Calculated properties

formula  space group  case  method  remark  result
LaCaNaBr6  P312  -  PET-MAD-S 1.6 (machine-learned potential)  without LO-TO splitting  highest Γ-point phonon frequency 180 cm-1
hexagonal V2N  -  -  DFT-PBE  -  V/N 10.6 Å3/atom
Co2Ni2Cu  R3m  -  DFT (LDA)  -  calculated VBM–CBM gap 0.00 eV
Ru5Mo3  Pmm2  +3% biaxial (001) strain at constant perpendicular cell length  DFT-PBE  -  density of states within about 0.2 eV of the Fermi energy 1.128 states/eV per atom; energy relative to the unstrained structure 48.40 meV atom⁻¹; average of the two in-plane principal stresses (tension taken as positive) 16.92 GPa